DFT results

Within r2SCAN+rVV10, the etch step (*Si)2(*SiF)SiF → the surface without it + SiF2(g) (SiF2 leaving, with its neighbour's F) on dimer-reconstructed Si(100)-(2×1) surface with each dimer atom capped by one F (cell area 1.18 nm²) (remark: the saddle covers only part of the step) is found to have an interatomic Si-F distance in the activated complex (bond made by the reaction) of 1.77 Å, a r(Si-F) at the TS, bond broken of 2.11 Å, a Si-Si distance at the transition state (a bond that the reaction breaks, shortest of 3) of 2.35 Å, a Si-Si distance at the transition state (a bond that the reaction breaks, longest of 3) of 2.42 Å and a minimum possible magnitude of the TS imaginary frequency of 176 cm^-1.